DFT results

indium orthovanadate [Cmcm, no. 63], substitutional Sc on the vanadium site, 1 in every 6 substituted; SOGGA; net μ_spin per cell: 2.001 Bohr magnetons; largest atomic spin magnetic moment: 0.643 Bohr magnetons
Au2CuAlTe4 [I-42m, no. 121], substitutional Sn on the Cu site, 1 in every 4 substituted; DFT (PBEsol); substitution energy E_sub: 0.0 eV
Zr3FeN [Cmcm, no. 63]; GAM; D(E) averaged from about 0.4 eV below to about 0.4 eV above E_F: 0.828 states/eV per atom
L12 VCo3, substitutional Fe on the vanadium site, 1 in every 8 substituted; r2SCAN+rVV10 (remark: doubtful: the cells may be in different spin or electronic states, so their differences needn't come from the stated change); substitution energy E_sub: -0.9 eV
Sc5Si3 [P63/mcm, no. 193], substitutional Y on the Sc site (15-fold site), 1 in every 30 substituted; DFT (r2SCAN); lattice parameter a: 7.907 angstrom; unit cell dimension c: 5.848 angstrom; average distance from the dopant site to its 15 nearest neighbors: 3.292 angstrom; change in average atomic volume: 0.813 %
ScPd5Te [P4/mmm, no. 123]; hybrid DFT (HSE06); D(E) averaged from about 0.4 eV below to about 0.4 eV above E_F: 0.247 states/eV per atom
Zr3RuZn2 [P-3m1, no. 164], neutral Zn-on-Ru antisite defect, supercell size: 36 atoms; DFT (r2SCAN); calculated E_LUMO − E_HOMO: 0.000 eV
PtAu4Ag [Cmc21, no. 36], (010)-oriented surface, t_film = 14.8 Å; r2SCAN+SOC; D(E) averaged from about 0.2 eV below to about 0.2 eV above E_F: 0.359 states/eV per atom